Simulation summary

Q: What does r2SCAN meta-GGA give for a neutral Fe vacancy in cubic Fe3Pt (Pm-3n) (32-atom supercell, Fe-rich conditions)?
A: The formation energy E_f is 1.72 eV.

Task: estimate the HSE06 hybrid DFT result for a neutral Se-on-Te antisite (site 2 of 4) in monoclinic Hg6ZnSe3Te4 (Cm) (42-atom host supercell, chemical potentials taken from the elemental phases) (remark: doubtful: it includes the strain energy of another functional's geometry).
Answer: formation energy E_f -0.12 eV

Q: What does MACE-MPA-0 (machine-learned potential) give for a neutral P vacancy in tetragonal Ni7GaP2 (I4/mmm) (50-atom host supercell, chemical potentials taken from the elemental phases)?
A: The formation energy E_f is 3.14 eV.

Q: What does r²SCAN+D3(BJ) give for a neutral S-on-Pt antisite (site 2 of 2) in triclinic HfSnPt2S8 (P1) (24-atom host supercell, chemical potentials taken from the elemental phases)?
A: The formation energy E_f is 2.98 eV.